Computed values

[HSE] baddeleyite-type hafnium dioxide, defect pair of a Sn atom occupying a Hf lattice site and an Y atom occupying a Hf lattice site (SnHf–YHf) (remark: the host may rearrange around Y_Hf(+1)): pair binding energy (positive means attraction) for Fermi level at the host's own trapped hole's level = 0.18 eV